Calculated properties

According to r2SCAN+rVV10, ordered Ga₀.₂₅Al₀.₇₅P [P2₁/c] has an E_form of -0.62 eV per atom.
According to r2SCAN+rVV10, NaBi3O8 [C2/m] has a density of 7.95 g/cm^3, a decomposition energy (negative if stable) of 97 meV per atom and a cohesion energy of 3.68 eV per atom.
According to DFT (r2SCAN), Ti₃NbC₄(100) [Pm3̄m] (slab: large) has a ΔE_ads(OH) at the r²SCAN level of -0.09 eV.
According to DFT (r2SCAN), Li₂Al₂W₃TeO₁₆ [P1] has a shear modulus G of 77 GPa and a Young's modulus of 195 GPa.
At the the study of doping limits (r2SCAN+rVV10, against HSE06's band edges) level, InGa₃Sb₃As [R3m] shows an upper limit of the Fermi level under n-type doping, measured down from the CBM of -0.45 eV and a p-type doping limit above the VBM of -0.77 eV.
According to r2SCAN+U, Ba3HgFe4(SO4)8 [P-3] has a shear modulus G of 28 GPa and a Young's modulus of 69 GPa.
According to DFT (r2SCAN), Ni₂PtCu₂Al₅ [R3̄m] has an E_form of -0.57 eV per atom.
At the hybrid DFT (HSE06) level, CaPoO₃ [Pna2₁] shows a theoretical direct band gap of 4.35 eV.
At the DFT (r2SCAN) level, the (001) surface of Ta16Ru7 [I4/mmm] (remark: on (001), next to Ru) shows an energy barrier for H₂ dissociation from the molecularly adsorbed state (r²SCAN) of 0.13 eV, a r2SCAN transition-state energy for H₂ dissociation of -0.57 eV and an E_ads(dissociated H₂, adjacent fragments, r2SCAN) of -0.85 eV.
At the DFT (r2SCAN) level, Li₂HgGeO₄ [Pmn2₁] shows a net magnetic moment μ of 0.00 μB/atom.
According to DFT (r2SCAN), AgCu₂VTe₄ [P4̄2m] has a volume per atom of 27.9 Å³/atom.
At the DFT (r2SCAN) level, NaAl₃ [Cmcm] shows a shear modulus G of 23.2 GPa and a Young's modulus of 60.2 GPa.
According to DFT (r2SCAN), SiO₂ [I4̄2d] has an E_form of -3.02 eV per atom. Measurements on SiO2 (alpha quartz, P3121) find a formation enthalpy of -910.94 kJ/mol.
According to DFT (r2SCAN), CsNbTeO₆ [P4₁22] has a volume per atom of 15.4 Å³/atom.
According to DFT (r2SCAN), Ba₃Bi₄O₁₂(211) [Im3̄m] has a work function φ of 4.64 eV.
At the r2SCAN+rVV10 level, Al₅As₃S₃(001) [P2₁] shows a surface energy γ of 0.68 J m-2.
According to r2SCAN+rVV10, Tl2YSb4O12Cl [P-31c] has an E_form of -1.82 eV per atom.
At the the study of doping limits (r2SCAN+rVV10, against HSE06's band edges) level, Mg₄SnGe₁₁Se₂₄ [P312] shows a p-type doping limit above the VBM of 0.64 eV and an upper limit of the Fermi level under n-type doping, measured down from the CBM of -0.40 eV.
According to DFT (PBEsol), Nd2SmTaN4 [C2/c] (remark: 4f moments left out) has a net magnetic moment μ of 0.00 μB/atom.
According to r2SCAN+rVV10, LiCa₂IBr₂ClF(001) [P1̄] has a surface energy γ of 0.07 J m-2.
At the DFT (r2SCAN) level, RbReO₄ [I4₁/a] shows a density of 4.95 g/cm^3 and a cohesion energy of 5.33 eV per atom. When it is measured, the density is 4.99 g/cm³ (H0_4).
At the r2SCAN+rVV10 level, AgCoSbTe₃(001) [P2₁] (spin-paired calculation) shows a work function φ of 4.86 eV.
At the DFT (r2SCAN) level, Ti33Ge2Si13 [F222] shows a compression modulus of 131 GPa.
At the DFT (r2SCAN) level, NiAl₇ [Fm3̄m] shows a shear modulus G of 51 GPa and a Young's modulus of 131 GPa.